With DFT-r2SCAN, we obtain for YZnGa3 (I4mm) a mean density of states in a window of roughly ±0.2 eV centred on EF of 0.180 states/eV per atom, a polarization-averaged intraband plasma energy of 4.274 eV, a basal-plane Drude plasma energy ħω_p of 4.888 eV, a bare c-axis plasma frequency ωp,c of 2.645 eV, a direction-averaged resistivity scaling figure of merit (ρ0λ) of 25.04 10⁻¹⁶ Ω m² and a resistivity–mean free path product in the basal plane of 19.99 10⁻¹⁶ Ω m².